{"compound": "TiVInC", "space_group": "No. 186", "method": "LDA", "density of states N(E) averaged over approximately EF ± 0.4 eV [states/eV per atom]": 0.563}